Formula, Case, Theory, Remark, Result
S in hcp Ru at the symmetric tilt grain boundary with boundary plane (10-12) and rotation axis [1-210], "site of lowest segregation energy, one solute atom per 0.69 nm²", r2SCAN, -, d_min(S-Ru) at the S solute 2.40 Å; q_Bader of the S solute -0.61 e; site volume of the S solute from Voronoi tessellation 12.6 Å³
regular network In-O bond near the interface of a-InGaZnO₄ with an a-SiO₂ overlayer, "1.8 Å into the amorphous InGaZnO4 from interface 1, total charge 0, reaction: In-O + H2 → In-H + H-O", r²SCAN + harmonic transition-state theory, one path at one site in one model; only H's modes are counted; no tunnelling; not checked against measurements, forward H/D kinetic isotope effect at 125 °C 2.2; forward H/D kinetic isotope effect at 400 °C 2.0